Calculated properties

crystal & case & functional & remark & log10 k$_{fwd}$ (s⁻¹) at 200 °C & log10 k$_{fwd}$ (s⁻¹) at 300 °C & log10 k$_{fwd}$ (s⁻¹) at 400 °C \\
\hline
the reaction RhCl(PF3)2* → Rh(PF3)2* + Cl* on Rh(211) precovered with 7.9 O per nm² & 1.78 nm² cell & harmonic transition-state theory on rev-vdW-DF2 & this method missed its lab check on clean surfaces' barriers; the surface itself rearranges; the layer rearranges into a higher form than its reference, and a lower one may exist; it may split as it lands; the barrier may be far too high, as the path may not begin at the reactant's lowest pose; the saddle has no imaginary mode on a rigid slab; may be too fast, as any rise to the separated fragments isn't counted & 6.2 & 7.3 & 8.2 \\